DFT results

a vacuum-separated HfO2 (101) slab containing 8 cation planes and constructed from the non-centrosymmetric orthorhombic structure (space group Pca2_1) (polar axis c, with 1 HCl taken up on each face per 36 Å² cell) was studied in PBEsol on r²SCAN+rVV10 geometries (remark: not checked against measurements; includes the effect of the field from its faces' net charge; the bare film is only metastable; it may have no barrier to the lower form; only metastable), where its mean HCl uptake energy per molecule, relative to the adsorbate-free film (negative if downhill) equals -2.625 eV.